Calculated properties

## In-Ga-Zn oxide (amorphous, 2:3:1 metal atomic ratio), In atom (bonded to 6 O; 3.01 Å from the defect) at interstitial H (charge -1; as H on metal; nearest metals Zn at 1.6 Å, Ga at 1.9 Å, Zn at 2.3 Å, Ga at 2.8 Å and Ga at 3.0 Å)
HSE06 on r2SCAN geometries results
remark: such values missed their lab check, which had only other elements; a learned potential made the glass; usually not the lowest form at this charge
¹¹⁵In nuclear quadrupole coupling constant (C_Q): 119 MHz

## In-Ga-Zn oxide (amorphous, 2:1:1 metal atomic ratio), In atom (bonded to 6 O at 2.10 to 2.38 Å), sample 4, generated by quenching, no defect introduced
HSE06 on r2SCAN geometries results
remark: such values missed their lab check, which had only other elements; a learned potential made the glass
¹¹⁵In nuclear quadrupole coupling constant (C_Q): 225 MHz

## In-Ga-Zn oxide (amorphous, 2:1:2 metal atomic ratio), In atom (bonded to 6 O at 2.08 to 2.24 Å), sample 3, generated by quenching, no defect introduced
r2SCAN with semicore states results
remark: such values missed their lab check, which had only other elements; a learned potential made the glass
¹¹⁵In nuclear quadrupole coupling constant (C_Q): -154 MHz

## amorphous In-Ga-Zn oxide (In:Ga:Zn = 2:2:1), In atom (bonded to 6 O at 2.13 to 2.51 Å), defect-free, quenched sample 8
HSE06 on r2SCAN geometries results
remark: such values missed their lab check, which had only other elements; a learned potential made the glass
¹¹⁵In nuclear quadrupole coupling constant (C_Q): -146 MHz

## In-Ga-Zn oxide (amorphous, 4:1:1 metal atomic ratio), In atom (bonded to 6 O; 3.75 Å from the defect) at an O vacancy (charge +2; the missing O was bonded to 4 In; nearest metals In at 2.2 Å, In at 2.2 Å, In at 2.7 Å, In at 3.4 Å and In at 3.7 Å)
r²SCAN results
remark: such values missed their lab check, which had only other elements; a learned potential made the glass; includes a lasting rearrangement of the glass; the sign means little, as η is near 1
¹¹⁵In nuclear quadrupole coupling constant (C_Q): 207 MHz
EFG tensor asymmetry: 0.98

## amorphous In-Ga-O with In:Ga = 1:1, In atom (bonded to 5 O; to 6 O without the defect; 2.49 Å from the defect) at an O vacancy (charge +2; the missing O was bonded to 3 In and 1 Ga; nearest metals In at 2.2 Å, Ga at 2.3 Å, In at 2.5 Å, In at 2.6 Å and Ga at 3.8 Å)
LAK on r2SCAN geometries results
remark: such values missed their lab check, which had only other elements; a learned potential made the glass
¹¹⁵In nuclear quadrupole coupling constant (C_Q): 326 MHz

## amorphous InGaZnO4 of low density (5.24 g/cm³), In atom (bonded to 5 O at 2.06 to 2.24 Å), defect-free, quenched sample 7
r²SCAN results
remark: such values missed their lab check, which had only other elements; a learned potential made the glass
¹¹⁵In nuclear quadrupole coupling constant (C_Q): 236 MHz
EFG tensor asymmetry: 0.62

## In-Ga-Zn oxide (amorphous, 5:1:3 metal atomic ratio), In atom (bonded to 4 O; to 5 O without the defect; 2.58 Å from the defect) at an O vacancy (charge +2; the missing O was bonded to 4 In; nearest metals In at 2.1 Å, In at 2.4 Å, In at 2.5 Å, In at 2.6 Å and Zn at 3.7 Å)
HSE06 on r2SCAN geometries results
remark: such values missed their lab check, which had only other elements; a learned potential made the glass
¹¹⁵In nuclear quadrupole coupling constant (C_Q): 347 MHz

## amorphous In2O3, In atom (bonded to 5 O at 2.06 to 2.20 Å), defect-free, quenched sample 4
HSE06 on r2SCAN geometries results
remark: such values missed their lab check, which had only other elements; a learned potential made the glass
¹¹⁵In nuclear quadrupole coupling constant (C_Q): -72 MHz

## amorphous In-Zn-O with In:Zn = 1:1, In atom (bonded to 6 O; 3.48 Å from the defect) at an O vacancy (charge 0; the missing O was bonded to 1 In and 3 Zn; nearest metals Zn at 1.4 Å, Zn at 1.8 Å, Zn at 1.9 Å, In at 2.3 Å and Zn at 3.0 Å)
r²SCAN results
remark: such values missed their lab check, which had only other elements; a learned potential made the glass; the sign means little, as η is near 1
¹¹⁵In nuclear quadrupole coupling constant (C_Q): 246 MHz
EFG tensor asymmetry: 0.95

## In-Ga-Zn oxide (amorphous, 1:3:2 metal atomic ratio), In atom (bonded to 5 O; 3.95 Å from the defect) at interstitial H (charge +1; as a hydroxyl; nearest metals Zn at 2.4 Å, Zn at 2.5 Å, Ga at 2.6 Å, Zn at 2.7 Å and In at 2.7 Å)
HSE06 on r2SCAN geometries results
remark: such values missed their lab check, which had only other elements; a learned potential made the glass
¹¹⁵In nuclear quadrupole coupling constant (C_Q): -178 MHz

## In-Ga-Zn oxide (amorphous, 1:1:2 metal atomic ratio), In atom (bonded to 6 O; to 5 O without the defect; 2.60 Å from the defect) at an O vacancy holding one H (charge +1; as H on metal; the missing O was bonded to 2 In and 2 Zn; nearest metals In at 1.9 Å, Zn at 2.5 Å, In at 2.6 Å, Zn at 3.0 Å and Zn at 3.4 Å)
LAK on r2SCAN geometries results
remark: such values missed their lab check, which had only other elements; a learned potential made the glass
¹¹⁵In nuclear quadrupole coupling constant (C_Q): -225 MHz

## amorphous In-Ga-O with In:Ga = 3:1, In atom (bonded to 6 O; 2.76 Å from the defect) at interstitial H (charge -1; as a hydroxyl; nearest metals In at 2.6 Å, In at 2.6 Å, In at 2.6 Å, In at 2.8 Å and In at 3.1 Å)
LAK on r2SCAN geometries results
remark: such values missed their lab check, which had only other elements; a learned potential made the glass; it may ionize in a larger cell; metals trap two of the electrons, and in HSE06 such forms are almost never as stable as charge +1; includes a lasting rearrangement of the glass; the sign means little, as η is near 1
¹¹⁵In nuclear quadrupole coupling constant (C_Q): -128 MHz

## amorphous In-Zn-O with In:Zn = 1:2, In atom (bonded to 6 O; 3.35 Å from the defect) at interstitial H (charge +1; as a hydroxyl; nearest metals Zn at 2.5 Å, Zn at 2.6 Å, In at 2.6 Å, In at 2.6 Å and Zn at 2.8 Å)
r²SCAN results
remark: such values missed their lab check, which had only other elements; a learned potential made the glass
¹¹⁵In nuclear quadrupole coupling constant (C_Q): 288 MHz
EFG tensor asymmetry: 0.45

## amorphous In-Zn-O with In:Zn = 2:1, In atom (neighbours O at 2.02, 2.05, 2.09 and 2.13 Å; nearest metal In at 3.22 Å; 2.42 Å from the defect) at an O vacancy (charge +2; the missing O was bonded to 3 In; nearest metals In at 2.2 Å, In at 2.4 Å, In at 2.6 Å, In at 3.2 Å and Zn at 3.3 Å)
LAK on r2SCAN geometries results
remark: such values missed their lab check, which had only other elements; a learned potential made the glass; the sign means little, as η is near 1
¹¹⁵In nuclear quadrupole coupling constant (C_Q): 202 MHz
EFG tensor asymmetry: 0.98

## In-Ga-Zn oxide (amorphous, 5:1:6 metal atomic ratio), In atom (neighbours O at 2.12, 2.18, 2.24, 2.26 and 2.30 Å; H at 1.85 Å; nearest metal In at 3.09 Å; 1.85 Å from the defect) at an O vacancy holding one H (charge +1; as H on metal; the missing O was bonded to 3 In; nearest metals In at 2.1 Å, In at 2.3 Å, In at 2.6 Å, In at 2.9 Å and In at 3.3 Å)
LAK on r2SCAN geometries results
remark: such values missed their lab check, which had only other elements; a learned potential made the glass
¹¹⁵In nuclear quadrupole coupling constant (C_Q): 196 MHz
EFG tensor asymmetry: 0.22